Within r²SCAN+rVV10, a C atom (in C5HF6O2; bonded to 3 F and C; C-F 1.33 to 1.34 Å, C-C 1.54 Å) of reacted hexafluoroacetylacetone (enol) (split into C5HF6O2 (on Hf) and H (on O)) on fluorinated monoclinic HfO2(001), with 7.6 bridging F per nm² (coverage 0.95 per nm²) (remark: one of several forms of this termination; the surface is metastable, as it has a lower form; other products may be lower) is found to have a height above the adsorbate-free surface's top heavy atom of 3.0 Å. P-substituted Si3Ge (P-4m2 host, 1.04% P occupancy of the Si sites, 3.8×10²⁰ dopants per cm³) (ordered alloy, q = 0 dopants in a periodic supercell, 4 Si first neighbours, undoped-host r2SCAN lattice parameters, -42m site symmetry, scalar-relativistic) was studied in LAK on r²SCAN geometries (remark: the same calculation in HSE06 missed its lab check; another form is close in energy, and other methods may prefer it), where its optical effective mass along c (undoped host with as many electrons in rigid bands) equals 0.368 m_e and its optical effective mass perpendicular to c (undoped host with as many electrons in rigid bands) equals 0.487 m_e. Within LAK on r²SCAN geometries, a Ga atom (bonded to 4 O; 2.66 Å from the defect) at an O vacancy holding two H (charge +2; as one H on metal and a hydroxyl; the missing O was bonded to 3 Ga; nearest metals Ga at 1.9 Å, Ga at 1.9 Å, Ga at 3.1 Å, Ga at 3.8 Å and Ga at 3.9 Å) in amorphous In-Ga oxide (In:Ga = 1:5) (remark: such values missed their lab check; a learned potential made the glass) is found to have a quadrupole coupling C_Q of ⁷¹Ga of 16.3 MHz. Within binary-encounter-Bethe (BEB) theory on G0W0 levels//ωB97X-D3(BJ), gaseous NbF5(NCMe) (name: (acetonitrile)pentafluoroniobium) (remark: not checked against measurements) is found to have an electron-impact ionization rate coefficient (Maxwellian electrons, kT = 2 eV) of 5.9e-17 m³/s, an electron-impact ionization rate coefficient (Maxwellian electrons, kT = 3 eV) of 9.3e-16 m³/s, an electron-impact ionization rate coefficient (Maxwellian electrons, kT = 5 eV) of 9.9e-15 m³/s and an electron-impact ionization rate coefficient (Maxwellian electrons, kT = 10 eV) of 7.4e-14 m³/s. the gas-phase dissociative ionization e⁻ + GeCl2(SMe2) → GeCl2 + Me2S⁺ + 2 e⁻ was studied in CCSD(T)//ωB97X-D3(BJ) (remark: not checked against measurements), where its thermochemical threshold energy at 0 K equals 9.43 eV. Within r²SCAN, W on Au's site at the coherent twin boundary on (111) in Au in Fm-3m is found to have a Bader charge of W (on the site nearest the fault plane) of 1.18 e, a distance from W to its nearest atom (on the site nearest the fault plane) of 2.872 Å, a Bader charge of W (far from the fault) of 1.18 e, a distance from W to its nearest atom (far from the fault) of 2.863 Å and a relaxation volume (far from the fault) of -1.5 Å³. C on B's site next to O on N's site in BN in F-43m (charge +1, spin 1/2, about C3v symmetry, nucleus: B with 1 O at 1.53 Å and 3 N at 1.53 to 1.55 Å, 2.91 Å from the atom with the most spin, mean of 3 alike) was studied in DD-PBE0 on HSE06 geometries, where its isotropic ¹¹B hyperfine coupling a equals -1.23 MHz, its axial ¹¹B hyperfine coupling b (A∥ = a + 2b) equals 1.07 MHz, its quadrupole coupling eQVzz/h of ¹¹B equals 1.34 MHz and its net spin on the atom (in its Voronoi cell) equals 0.001 electrons. Within r²SCAN, vacancy-mediated migration of Ni in molybdenum monocarbide in P-6m2 (substitutional on the C site, paired with a C vacancy, chemical potentials limited by the elemental phases or spontaneous vacancy formation, competing compounds neglected) (remark: this method missed its lab check; diffusion in real samples may be far faster) is found to have an activation energy of diffusion with equilibrium vacancies (Mo-rich) of 3.41 eV and an activation energy of diffusion with equilibrium vacancies (C-rich) of 3.83 eV. Within rev-vdW-DF2, the band of the antisymmetric La-O stretch of O bonded to Hf and three La (one mode per cell) at the reacting site after the step O-H* + O-HfCl3* → (O)2HfCl2* + HCl (earlier: HfCl4 binds at O-H and loses Cl as HCl) on hydroxylated (0001) face of La2O3 in the hexagonal phase with an areal density of 10.0 OH per nm² (supercell cross-section 1.2 nm²) (remark: not checked against measurements; one of several forms of this termination; the product may have lower forms) is found to have an infrared intensity (per cell, field normal to the surface) of 4.2 km/mol. A Zn atom (bonded to 4 O at 1.92 to 2.03 Å) in amorphous Ga-Zn mixed oxide with a molar Ga-to-Zn ratio of 1:5 (defect-free, melt-quenched sample 6) was studied in r²SCAN with semicore states (remark: such values missed their lab check; a learned potential made the glass), where its quadrupole coupling C_Q of ⁶⁷Zn equals 11.9 MHz. the aqueous oxidation of the Si-H bond of SiH2(OH)-H by H2O2 (3 further explicit waters, etchant at 1 mol/L, multistep oxidation) was studied in r²SCAN-D4/SMD//B3LYP-D4 (remark: this method missed its lab check), where its Gibbs energy of the reactant complex relative to the separated reactants (25 °C) equals 15.9 kJ/mol, its Gibbs energy of the intermediate relative to the separated reactants (adduct, 25 °C) equals 59.7 kJ/mol, its Gibbs energy of the second transition state relative to the separated reactants (H-O forms, Si-H breaks, O-O breaks and H transfer, 25 °C) equals 70.3 kJ/mol and its Gibbs energy of the product complex relative to the separated reactants (25 °C) equals -429.7 kJ/mol. An F atom (bonded to Si of the surface; F-surface Si 1.61 Å) of reacted XeF2 (split into Xe (with no bond to the surface) and 2 × F (on Si)) on bare Si0.5Ge0.5(100), with buckled dimers (p(2×2)) (coverage 0.82 per nm²) was studied in HSE06 ΔSCF on r²SCAN+rVV10 geometries (remark: its lab check passed, but had no case like this; one random arrangement of the alloy; other products may be lower), where its core-level F 1s binding energy (from the vacuum level of the adsorbate-free surface, calibrated to one measured line) equals 690.28 eV. CH3Cl adsorbed on Al-terminated D023-ZrAl3(110) was studied in r²SCAN+rVV10//rev-vdW-DF2 (remark: the same calculation in rev-vdW-DF2 missed its lab check on binding energies), where its harmonic free energy of adsorption at 10 Pa (200 °C) equals 0.64 eV, its harmonic free energy of adsorption at 10 Pa (300 °C) equals 0.84 eV and its harmonic free energy of adsorption at 10 Pa (400 °C) equals 1.04 eV. Within B2GP-PLYP-D3(BJ)//ωB97X-D3(BJ), the unimolecular decomposition of BCl2(NC4H8)(g) to BCl(NC4H8)(g) and Cl(g) (ligand: pyrrolidino) (remark: not checked against measurements) is found to have a bond dissociation energy at 0 K of 5.15 eV. Within DD-r²SCAN, antisite Si on the N sublattice next to an interstitial H atom in beta-trisilicon tetranitride in P63/m (N site in a shell of 3 Si, mean radius 1.74 Å, charge states +2 and +1 with net moments of 0 μB and 1 μB respectively, the +2 state being metastable) (remark: one charge is never the lowest (negative U); the pair isn't bound at some charges; such values missed their lab check) is found to have a vertical emission energy if radiative (electron capture at charge +2) of 3.25 eV, a vertical photoionization energy (electron release from charge +1) of 6.49 eV, a vertical emission energy if radiative (hole capture at charge +1) of 0.46 eV and a vertical photoionization energy (hole release from charge +2) of 3.70 eV. One He atom in As2Se3 glass (lowest-energy solute site in one amorphous cell, centred 3.27 Å from the nearest atom of the solute-free host, minimum solute–host separation r(He–Se) = 3.38 Å) was studied in r²SCAN on r²SCAN+rVV10 geometries (remark: not checked against measurements; a learned potential made the glass), where its solution energy (from the free gas, negative if bound) equals 0.03 eV.